According to DD-PBE0 on HSE06 geometries, a Tc-on-Al substitution (TcAl) in aluminum nitride (AlN) (charge -2, spin 2, about Cs symmetry, nucleus: N with 3 Al at 1.81 to 1.82 Å and 1 Tc at 2.28 Å, 2.28 Å from the atom with the most spin, mean of 2 alike) has a ¹⁴N Fermi contact hyperfine constant of 3.41 MHz, a dipolar hyperfine coupling T of ¹⁴N (A∥ = A_iso + 2T) of -0.40 MHz, a ¹⁴N quadrupole coupling constant e²qQ/h of -0.49 MHz and a spin density integrated over the atom's Voronoi cell of 0.102 electrons. According to harmonic transition-state theory on optB88-vdW//rev-vdW-DF2, the reaction Ru(cod)(CO)3* → Ru(cod)(CO)2* + CO* on Ru(0001) precovered with 7.5 O per nm² (1.59 nm² cell, cod: 1,5-cyclooctadiene) (remark: the same calculation in rev-vdW-DF2 missed its lab check on clean surfaces' barriers; the barrier may be far too high, as the path may not begin at the reactant's lowest pose; may be too fast, as any rise to the separated fragments isn't counted) has a log10(reaction probability per collision from the gas) at 300 °C, site blocking by the layer ignored of 0.0. According to detailed balance with unit sticking on optB88-vdW//rev-vdW-DF2, Al(C2H5)2Cl adsorbed on Al/Ir-terminated IrAl(110) (remark: the same calculation in rev-vdW-DF2 missed its lab check on binding energies) has a log10 of the thermal desorption rate constant k_des in s⁻¹ at 200 °C of -2.7 and a log10 of the thermal desorption rate constant k_des in s⁻¹ at 300 °C of 1.0. At the HSE06 on r2SCAN geometries level, a Zn atom (bonded to 4 O; 3.96 Å from the defect) at an O vacancy holding one H (charge +1; as H on metal; the missing O was bonded to 2 In and 1 Ga; nearest metals Ga at 1.7 Å, In at 2.4 Å, In at 2.6 Å, In at 3.3 Å and In at 3.6 Å) in amorphous indium gallium zinc oxide with an atomic ratio of In:Ga:Zn = 4:1:1 (remark: such values missed their lab check; a learned potential made the glass) shows a ⁶⁷Zn quadrupole coupling constant (C_Q) of 9.4 MHz. According to a mean-field microkinetic model on RPBE//rev-vdW-DF2 (worse than guessing on published processes), thermal TiSi ALD on Si-terminated TiSi(210) (b < c < a) using a TiI4/SiH3CH3 pulse sequence (doses: 10 Pa for 2 s then 100 Pa for 10 s, with 5 s purges) (remark: this model missed its lab check; saturation is unsure, as dense layers rebuild the surface; no growth of TiSi, with solid C favoured; that may be false, as this functional puts deposition too far uphill; the amount may depend on the film's assumed reach) has a net number of Si atoms deposited per unit area per cycle at 400 °C of 0.00 atoms/nm² and a net number of Ti atoms deposited per unit area per cycle at 400 °C of 0.00 atoms/nm². At the rev-vdW-DF2 level, an ordered monolayer of the alcohol C18H38O (R-OH → RO* + ½ H2, R = octadecyl) on clean Ta(110) single-crystal surface (5.21 molecules per nm², 2 per cell) shows a n(gauche) for the tail bonds of 0 per cell, a ⟨N_bonds⟩ (molecule–surface) of 3 per molecule and an avg. bond length, adsorbate O to substrate Ta of 2.24 Å. According to DFT (r2SCAN), an O atom (bonded to 3 Zn; 3.21 Å from the defect) at an O vacancy (charge 0; the missing O was bonded to 4 Zn; nearest metals Zn at 1.6 Å, Zn at 1.7 Å, Zn at 1.8 Å, Zn at 2.0 Å and Zn at 3.4 Å) in non-crystalline In-Zn oxide of metal composition In:Zn = 1:5 (remark: such values missed their lab check; a learned potential made the glass) has an oxygen-17 quadrupolar coupling C_Q of 4.62 MHz and an asymmetry parameter η of the electric field gradient tensor of 0.47. According to r2SCAN on HSE06 geometries, a Hf-on-Ga substitution (HfGa) in gallium phosphide (GaP) (charge 0, spin 1/2, about D2 symmetry, nucleus: P with 4 Ga at 2.35 to 2.36 Å, 5.99 Å from the atom with the most spin, mean of 4 alike) (remark: the isotropic part lacks core polarization) has an isotropic component of the phosphorus-31 hyperfine tensor of 17.9 MHz and a b(³¹P) (A∥ = a + 2b) of 1.94 MHz. At the DFT (r2SCAN) level, an extra Fe atom in amorphous Al2O3 (charge 0, mean over cells' lowest sites) (remark: not checked against measurements; a learned potential made the glass) shows a dissolution energy relative to bulk Fe of 3.37 eV and an E_sol (ref. free Fe atom) of -1.26 eV. At the r2SCAN with HSE06 band edges level, an Ag interstitial defect (Ag(i)) in BN (F-43m) (remark: a lower state may be missing; not converged with the cell's size; the guest may have taken a host atom's site) shows a zero-phonon energy for hole capture at a centre of charge -1 of 3.04 eV, a reorganisation energy λ for hole capture by a centre of charge -1 of 0.61 eV, a mean energy of the phonons coupled to hole capture by a centre of charge -1 of 125 meV, a S (Huang–Rhys, lower bound) for h⁺ capture at q = -1 of 4.9, a classical activation barrier to radiationless hole capture at a centre of charge -1 of 2.44 eV and a PL band width W(300 K) for hole capture by the -1 state of 0.65 eV. At the HSE06 on r2SCAN geometries level, an H atom (neighbours Zn at 1.67 Å (which has 3 O), Zn at 1.82 Å (3 O); nearest O at 2.52 and 2.82 Å) at an O vacancy holding one H (charge 0; as H on metal; the missing O was bonded to 1 Ga and 3 Zn; nearest metals Zn at 1.8 Å, Zn at 1.9 Å, Ga at 1.9 Å, Ga at 2.9 Å and Zn at 3.0 Å) in non-crystalline Ga-Zn oxide of metal composition Ga:Zn = 1:1 (remark: not checked against measurements; a learned potential made the glass; it may ionize in a larger cell; this form is never the stable one in HSE06) shows an A_iso(¹H) of 157 MHz, a smallest-magnitude principal value of the ¹H hyperfine tensor of 152 MHz, a middle eigenvalue of the ¹H hyperfine matrix (ordered by magnitude) of 154 MHz and a ¹H hyperfine coupling tensor principal component (largest in magnitude) of 166 MHz. At the DFT (PBEsol) level, the band of the Hf-O stretch of O bonded to Al and Hf (mixed with the antisymmetric Al-O stretch of O bonded to three Al and Hf; Al-O stretch of O bonded to three Al and Hf; one mode per cell) at the reacting site after the step HfCl3* → HfCl2* + Cl* (earlier: HfCl4 dissociates at its bond to Cl) on bare α-Al2O3(0001) (1.4 nm² cell) (remark: not checked against measurements; other bonds also changed, which the equation doesn't show; the product may have lower forms; less sure, as it couples to atoms that were held; rough, from few k-points) shows an absolute IR intensity A per cell (E ∥ surface, both directions summed) of 360 km/mol. According to DFT (r2SCAN), an In-on-P antisite (InP) in indium phosphide (InP) (net spin 3 μB at charge +1 and 2 μB at charge 0) (remark: such barriers missed their lab check, and real ones can be far lower) has a Marcus barrier for electron capture in charge state +1 of 0.13 eV, a classical thermal barrier for hole capture from the 1D configuration-coordinate model, starting charge state 0 of 0.07 eV and a Marcus activation energy for hole capture by the defect in charge state 0 of 0.05 eV. According to harmonic transition-state theory on r2SCAN+rVV10//rev-vdW-DF2, dmap dissociation from adsorbed Al(C2H5)2(dmap) on Al-terminated Ni2Al3(10-11) (dmap: 1-dimethylamino-2-propoxide) (remark: the same calculation in rev-vdW-DF2 missed its lab check on barriers) has a log10 kf(200 °C) in s⁻¹ of 7.3, a log10 kf(300 °C) in s⁻¹ of 8.4, a log10 kf(400 °C) in s⁻¹ of 9.1, a log10 of the reverse reaction rate per site in s⁻¹ at unit coverages and 300 °C of 6.1 and a log10 of the reactive sticking coefficient at 300 °C of 0.0. At the r2SCAN + one-dimensional multiphonon theory with HSE06 coupling level, a F-on-O substitution (FO) in bixbyite Y2O3 (net spin 0 μB at charge +1 and 1 μB at charge 0) (remark: from an extrapolated curve; such values missed their lab check badly, and real capture can be far faster) shows a direct multiphonon electron capture cross-section at room temperature, charge state +1 of 6.6e-15 cm². According to DFT (r2SCAN), magnesium at the coincidence-site-lattice interface between copper (111) and tantalum-terminated rock-salt TaN(111) (one solute atom per 0.72 nm², matched at 13:9 surface cells, rotated by 13.9°, TaN strained by -2.3% and -2.3%) (remark: not checked against measurements; an idealized interface, with no sites tried inside the TaN; the partner has distorted; the conductor would break within itself first) has a surface segregation energy, substitutional solute in bulk Cu to the TaN fracture surface, negative if bound of -0.71 eV. According to r2SCAN+rVV10//rev-vdW-DF2, the dissociation of adsorbed CH3CCH into adsorbed CH3CC and H on the Si/Ti-terminated Ti5Si3(0001) surface (remark: the same calculation in rev-vdW-DF2 missed its lab check; run without spin, with rev-vdW-DF2's change with spin added; the program warned about an electronic state) has a barrier height from the adsorbed reactant to the transition state of 1.24 eV and an apparent activation energy relative to the gas-phase reactant of -3.33 eV. At the TASK level, the C vacancy near the interface of a SiO2 layer on 4H-SiC(1-100) (0.2 Å into the 4H-SiC from interface 2, at a site bonded to 1 O + 3 Si) (remark: one site in one model; one charge is only metastable; the defect moves or rebonds away from this site; includes a wider rearrangement of the stack; the same calculation in HSE06 missed its lab check) shows a (+2/+1) charge transition level above the VBM of 4H-SiC of -0.24 eV, a (+2/0) charge transition level above the VBM of 4H-SiC of -0.18 eV, a (+1/0) charge transition level above the VBM of 4H-SiC of -0.12 eV, a (0/-1) charge transition level above the VBM of 4H-SiC of 3.95 eV, a (0/-2) charge transition level above the VBM of 4H-SiC of 3.60 eV and a (-1/-2) charge transition level above the VBM of 4H-SiC of 3.24 eV. At the HISS level, a Ga dangling bond (back-bonds to two As and one O) near Al2O3 on In0.5Ga0.5As(001) with a cation-terminated surface (0.5 Å into the In0.5Ga0.5As from interface 2, the lower cation-terminated (001) face of In0.5Ga0.5As against Al2O3, total charge 0, reaction: among the atoms of Ga-H + H′2, a step that breaks In-H and H-H and forms Ga-H, In-O and H-H) (remark: one path at one site in one model; the reactants have a lower arrangement; not checked against measurements) shows a total-energy change from initial to final state of -0.65 eV. At the r2SCAN on r2SCAN+rVV10 geometries level, an N atom (bonded to H, and to 3 Ir of the surface) of intact adsorbed NH on p(2×2)-O/Ir(111) (0.25 ML, fcc hollow) (coverage 0.98 per nm²) shows a Bader effective charge of nitrogen in the ground state of -0.97 e, a Bader charge on N in the core-hole state, including the charge of the hole of -1.08 e and an increase in the adsorbate's Bader electron population with the core hole (an overestimate of the charge transfer) of 0.93. At the DD-PBE0 on HSE06 geometries level, Ti on Zr's site next to interstitial O in monoclinic ZrO2 (P21/c) (charge +1, spin 1/2, about C1 symmetry, nucleus: O with 3 Zr at 2.05 to 2.15 Å and 1 O at 2.36 Å, 2.36 Å from the atom with the most spin) shows an isotropic ¹⁷O hyperfine constant A_iso of -18.5 MHz, an anisotropic part b of the ¹⁷O hyperfine interaction (A∥ = a_iso + 2b) of -13.9 MHz, an oxygen-17 quadrupole coupling constant (QCC) of 0.92 MHz and a spin density integrated over the atom's Voronoi cell of 0.080 electrons. According to G0W0@ωB97X-D3(BJ)//ωB97X-D3(BJ), gaseous In(Me-amd) (name: (N,N'-dimethylacetamidinato)indium) (remark: not checked against measurements) has a binding energy of occupied level 2, counted from the highest, with levels of like energy grouped of 7.7 eV, a binding energy of occupied level 3, counted from the highest, with levels of like energy grouped of 10.2 eV, a binding energy of occupied level 4, counted from the highest, with levels of like energy grouped of 11.3 eV, a binding energy of occupied level 5, counted from the highest, with levels of like energy grouped of 11.5 eV, a binding energy of occupied level 6, counted from the highest, with levels of like energy grouped of 13.4 eV and a binding energy of occupied level 7, counted from the highest, with levels of like energy grouped of 13.8 eV. According to ωB97X-D3(BJ), the formation of IrH2(SiH3)(PF3)3 from IrH(PF3)3 and SiH4 by gas-phase oxidative addition has a Si–H distance in the product (broken bond) of 2.64 Å, a Mayer's bond order for the ruptured silicon-hydrogen bond in the reaction product of 0.09, a length of the newly formed Ir–Si bond in the product of 2.42 Å, a Mayer bond order (MBO) of the newly formed Ir–Si bond in the product of 0.74, a length of the newly formed Ir–H bond in the product of 1.62 Å and a Mayer bond order (MBO) of the newly formed Ir–H bond in the product of 0.73. At the RPBE on rescaled r2SCAN geometries level, O migration by the interstitial mechanism in NbB2 (P6/mmm) (remark: not checked against measurements; the real crystal is probably full of vacancies, unlike this ideal one) shows a migration energy for three-dimensional diffusion excluding zero-point energy of 1.20 eV and a ZPE-corrected 3D migration barrier (ZPE from r2SCAN) of 1.15 eV.